Calculated properties

LDA run on CaRbCsBrI3 (Imm2, no. 44) finished: V/N = 42.3 Å^3/atom
AM05 run on Sr2ZnO2I2 (C2/m) finished: V/N = 24.1 Å^3/atom